First-principles data

Compound & Space group & Method & Result \\
\hline
Ba2SnIrO6 & Fm-3m & r2SCAN & magnetic moment per atom 0.10 μ_B/atom \\
MgAlBO4 & Pnma & r2SCAN+rVV10 & calculated Eg^dir 7.31 eV \\
ordered Mg₀.₅Hg₀.₅Te & #160 & r2SCAN & lattice thermal conductivity along the most conductive direction at 300 K (BTE, r2SCAN) 2.01 W/(m K) \\
WTaAgO₆ & #33 & HSE06 & magnetic moment per atom 0.00 μ_B/atom \\